First-principles data

| formula | space group | theory | result |
|---|---|---|---|
| Ti5Pd6Sn | Immm | r²SCAN with spin–orbit coupling | magnetic anisotropy constant 0.24 MJ/m³; magnetic anisotropy energy 0.058 meV per magnetic atom; magnetic anisotropy field 2.0 T; magnetic hardness parameter 1.83; bound on the energy product 18 kJ/m³ |
| Li<sub>4</sub>MnTaO<sub>6</sub> | C2 | r²SCAN with spin–orbit coupling | magnetic anisotropy constant 0.0039 MJ/m³; magnetic anisotropy energy 0.0027 meV per magnetic atom |
| VNiAu | I4mm | r²SCAN with spin–orbit coupling | magnetic anisotropy constant 5.54 MJ/m³; magnetic anisotropy energy 1.4 meV per magnetic atom |
| MoMnGaC | P6<sub>3</sub>mc | r²SCAN with spin–orbit coupling | magnetic anisotropy constant -0.61 MJ/m³; magnetic anisotropy energy -0.19 meV per magnetic atom |
| NbFeRuIr | Pmmm | r²SCAN with spin–orbit coupling | magnetic anisotropy constant 1.12 MJ/m³; magnetic anisotropy energy 0.40 meV per magnetic atom |
| FeNi5 | C2/m | r²SCAN with spin–orbit coupling | magnetic anisotropy constant 0.20 MJ/m³; magnetic anisotropy energy 0.013 meV per magnetic atom; magnetic anisotropy field 0.43 T; magnetic hardness parameter 0.43; bound on the energy product 253 kJ/m³ |
| Nb<sub>2</sub>MnCo<sub>9</sub> | P4/mmm | r²SCAN with spin–orbit coupling | magnetic anisotropy constant -0.60 MJ/m³; magnetic anisotropy energy -0.053 meV per magnetic atom |
| FeNi7Rh2 | P-1 | r²SCAN with spin–orbit coupling | magnetic anisotropy constant 0.55 MJ/m³; magnetic anisotropy energy 0.049 meV per magnetic atom; magnetic anisotropy field 1.4 T; magnetic hardness parameter 0.82; bound on the energy product 203 kJ/m³ |